DFT results

| Formula | Symmetry | Case | Method | Remark | Result | observed |
|---|---|---|---|---|---|---|
| hcp elemental iron | - | under uniaxial strain of -1.5% in the [112̄0] direction | PBE | doubtful | lattice constant a 2.456 Å; lattice constant c 3.896 Å; density 9.200 g/cm³; mean distance to the nearest neighbour 2.404 Å; shortest distance from Fe to its first shell of neighbours 2.404 Å; longest distance from Fe to its first shell of neighbours 2.456 Å | unstrained Fe (bc cubic, Im-3m): density 7.86 g/cm³ (293 K) |
| Li2TaNbO6 | R3 | at 4 GPa | PBEsol | - | lattice constant a 5.080 Å; lattice constant c 13.69 Å; density 6.248 g/cm³; mean distance to the nearest neighbour 1.919 Å; shortest distance from Nb to its first shell of neighbours 1.894 Å; longest distance from Nb to its first shell of neighbours 2.069 Å | - |